With HSE06, we obtain for a vacant O site with H introduced at the defect near the boundary between HfO2 and (001)-oriented Si (0.3 Å into the amorphous HfO2 from interface 1, the upper (001) face of Si against HfO2) (remark: one site in one model; the passivant doesn't stay bonded at the defect; its depth differs with its charge) a net spin moment (charge state +1) of 0.00 μB, a length of the H atom's shortest bond, to O (charge state +1) of 0.962 Å and an intrinsic atomic orbital (IAO) charge of the H atom (charge state +1) of 0.38 e. With HSE06, we obtain for three-coordinated Si defect (2 × N, 1 × O neighbors) near the interface of Si(001) with Si4O5N2 (4.1 Å from interface 1 on the amorphous Si4O5N2 side) (remark: one site in one model) a net spin moment (charge state +1) of 0.00 μB, a length of the Si atom's shortest bond, to O (charge state +1) of 1.563 Å and an intrinsic atomic orbital (IAO) charge of the Si atom (charge state +1) of 1.68 e. Calculations on interstitial H near the interface of amorphous Al2O3 on amorphous In3GaZn2O8 (3.3 Å into the amorphous In3GaZn2O8 from interface 2, bonded to 1 O at charge +1, bonded to 1 In + 1 Zn at charge -1) with HSE06 (remark: one site in one model) yield a net spin moment (charge state -1) of 0.00 μB, a length of the H atom's shortest bond, to In (charge state -1) of 1.778 Å and an intrinsic atomic orbital (IAO) charge of the H atom (charge state -1) of -0.28 e. With HSE06, we obtain for an O vacancy with extra NH, near the a-Al2O3/a-InGaZnO4 interface (5.1 Å from interface 1 on the amorphous Al2O3 side) (remark: one site in one model) a net spin moment (charge state 0) of 0.00 μB. With HSE06, we obtain for interstitial O near the interface of amorphous Al2O3 on amorphous InGaZn4O7 (1.4 Å into the amorphous Al2O3 from interface 2, bonded to 2 Al + 1 In at charge +1, bonded to 2 Al + 1 In at charge -2) (remark: one site in one model; the defect moves or rebonds away from this site; its depth differs with its charge) a net spin moment (charge state -2) of 0.00 μB, a length of the O atom's shortest bond, to Al (charge state -2) of 1.779 Å and an intrinsic atomic orbital (IAO) charge of the O atom (charge state -2) of -0.89 e. With HSE06, we obtain for a Si dangling bond (backed by two Ge and one Si) with added S near the interface of HfO2/SiO2 on Si0.75Ge0.25(001) strained to Si (0.6 Å into the Si0.75Ge0.25 from interface 4, the lower (001) face of Si0.75Ge0.25 against SiO2) (remark: one site in one model) a net spin moment (charge state 0) of 1 μB, a length of the S atom's shortest bond, to Si (charge state 0) of 2.071 Å, an intrinsic atomic orbital (IAO) charge of the S atom (charge state 0) of -0.36 e and a largest Hirshfeld spin of one atom, on S (charge state 0) of 0.40 μB. With HSE06, we obtain for a Si dangling bond (backed by two Si and one O) with added F near the interface of La-doped HfO2/SiO2 on Si(001) (0.4 Å into the Si from interface 4, the lower (001) face of Si against SiO2) (remark: one site in one model) a net spin moment (charge state 0) of 0.00 μB, a length of the F atom's shortest bond, to Si (charge state 0) of 1.593 Å and an intrinsic atomic orbital (IAO) charge of the F atom (charge state 0) of -0.54 e. Calculations on a vanadium-for-zirconium substitution in an isolated 1T-phase ZrSe2 monolayer with HSE06 (remark: such sites, shapes and spins missed their lab check) yield a net spin moment (charge +2) of 1 μB, a distance from the V atom to its nearest neighbour, Se (charge +2) of 2.31 Å, a Bader charge of the V atom (charge +2) of 1.47 e, a net spin moment (charge +1) of 2 μB, a distance from the V atom to its nearest neighbour, Se (charge +1) of 2.44 Å and a Bader charge of the V atom (charge +1) of 1.39 e.